Computed values

Calculations on Zr8CO3 in C2/m with r2SCAN meta-GGA (remark: 48% if the elements aren't told apart) yield an area fraction of the dominant facet family in the Wulff shape of 33.7 %.

Calculations on Heusler MgNi2Sn with r2SCAN meta-GGA yield a ΔHf of -0.2 eV per atom.

With r2SCAN meta-GGA, we obtain for Ti3SbN in No. 221 a maximum local magnetic moment of 0.57 Bohr magnetons, a μ0M of 0.46 T, a magnitude of the spin polarization at the Fermi level of 7 % and a lowest energy among non-FM spin configurations, referenced to FM of 22 meV per magnetic atom.

With r2SCAN meta-GGA, we obtain for HfNb2Mo in No. 71 a ΔHf of -0.1 eV per atom.